[r2SCAN+rVV10] rhombohedral tellurium disulfide [R-3m]: electrons per atom (filled shells, Te 5s) = 2.0, band centre from the valence band top (filled shells, Te 5s) = -11.23 eV, electrons per atom (filled shells, Te 5p) = 3.0, electrons per atom (filled shells, S 3p) = 4.5, band centre from the valence band top (filled shells, S 3p) = -2.69 eV
[r2SCAN+rVV10] triclinic C18H16CdN14O2 [P-1]: electrons per atom (filled shells, N 2p) = 3.3, band centre from the valence band top (filled shells, N 2p) = -4.22 eV, electrons per atom (filled shells, H 1s) = 0.6, band centre from the valence band top (filled shells, H 1s) = -6.36 eV